| Formula | Symmetry | Theory | Result |
|---|---|---|---|
| Sm2LuV3O12 | I41/a | r2SCAN | crystallographic density Dx 6.28 g/cm^3; ΔE vs. competing phases 25 meV per atom |
| KFeSe₂ | I4̄2d | r2SCAN | crystallographic density Dx 3.63 g/cm^3; cohesive energy 3.50 eV atom⁻¹ |